- Cr2AlC (chromium aluminum carbide) (#166), (11-20) surface plane, 8.4 Å thick layer: PET-OMat-S (machine-learned potential) surface energy γ 2.49 J/m²
- ScAuSn (#186), (10-10) surface plane, 3.9 Å thick layer: HSEsol calculated band gap 0.00 eV
- Ga4NP2As (#156), (11-20) surface plane, 9.3 Å thick layer: LDA (remark: doubtful: the cells may differ in a second way, such as a distortion that only some of them made, so their differences needn't come from the stated change) electron affinity (EA) 4.20 eV
- Hf3MnN (Cmcm), neutral Mn vacancy, 30-atom cell: r²SCAN N(E) within ~0.4 eV of EF 0.751 states/eV per atom
- YNiP (P63/mmc), Fe substituting for Ni, 1 in 12: PBEsol N(E) within ~0.4 eV of EF 0.547 states/eV per atom, spin polarisation of the electronic states near the Fermi level -8.42 %, net spin magnetisation per cell 0.811 μ_B, largest atomic spin magnetic moment 1.009 μ_B
- ThZrTiO6 (#8): SG4 mean atomic volume 13.6 Å3/atom
- Fe9PtNi2 (#123), neutral Fe vacancy (next to 9 Fe, 2 Ni and 2 Pt), 24-atom supercell: r²SCAN N(E) within ~0.4 eV of EF 0.692 states/eV per atom, spin polarisation of the electronic states near the Fermi level -61.68 %, net spin magnetisation per cell 51.83 μ_B, largest atomic spin magnetic moment 2.968 μ_B
- AlNbC2 (R-3m), (11-20) surface, 4.7 Å film: HSE06 N(E) within ~0.2 eV of EF 0.317 states/eV per atom